Sr2Sn4Te5S (C2/m, monoclinic) was studied in DFT-r2SCAN, where its orientationally averaged effective hole mass (harmonic average) equals 0.114 m0 and its highest phonon frequency at q = 0 for the cell used in the calculation equals 222.7 cm-1.